According to HSE06 hybrid DFT, Hg replacing Ga (Hg_{Ga}) in monoclinic gallium oxide (charge 0, spin 1/2, on the Ga site with 6 O at a mean 2.00 Å, about C1 symmetry, nucleus: Ga with 6 O at 1.92 to 2.10 Å, 3.19 Å from the atom with the most spin) has a ⁶⁹Ga quadrupolar coupling constant C_Q of 14.1 MHz, a η of 0.27, a net spin within the atom's Voronoi cell of -0.003 electrons, an integrated s spin density inside the atomic PAW sphere of -0.002 electrons and a p contribution to the site's PAW-sphere spin magnetisation of -0.002 electrons. At the PBEsol on HSE06 geometries level, the Si-Mn pair (Si_{Ga}–Mn_{Ga}) in gallium nitride (charge +1, spin 2, about Cs symmetry, nucleus: Ga with 4 N at 1.94 to 1.98 Å, 3.19 Å from the atom with the most spin) shows a ⁶⁹Ga quadrupolar coupling constant C_Q of 8.75 MHz and a net spin within the atom's Voronoi cell of 0.008 electrons.